| formula | symmetry | system | theory | remark | result |
|---|---|---|---|---|---|
| CuAlTe2 | R3m | +3% uniaxial strain along [1-100] | DFT (PBEsol) | - | V/N 27.2 Å^3/atom |
| AuAgIn2 | Pm | - | N12 | - | formation energy from the elements -0.10 eV/atom |
| Cs2LiInF6 | P-3m1 | +1.5% shear strain between [11-20] and [0001] | hybrid DFT (HSE06) | - | average nearest-neighbour interatomic distance 2.289 Å; minimum first-shell coordination distance d_min of Cs 3.156 Å; distance from Cs to its farthest first-shell neighbor 3.235 Å |
| Na2HgSiS2Se2 | Fmm2 | - | PET-OMAD-S (machine-learned potential) | without LO-TO splitting | highest phonon wavenumber at q = 0 (without LO–TO splitting) 488 cm-1 |
| Ta2CrFe | Fm-3m | - | r2SCAN+rVV10 | - | V/N 14.2 Å^3/atom |
| Cs2KLaI6 | Fm-3m | - | hybrid DFT (HSE06) | - | V/N 55.3 Å^3/atom |
| Ti3MoRu2 | P4/mmm | - | DFT (PBEsol) | - | elastic stiffness coefficient c33 368.4 GPa; elastic stiffness coefficient c44 79.07 GPa; orientationally averaged unscreened plasma frequency 5.570 eV; basal-plane Drude plasma energy ħω_p 5.886 eV; c-axis unscreened plasma energy 4.876 eV; direction-averaged ρλ 9.080 10⁻¹⁶ Ω m² |
| Ba2YLuO5 | P1 | - | r2SCAN+D3(BJ)-ATM | - | electron effective mass m* 0.55 m0 |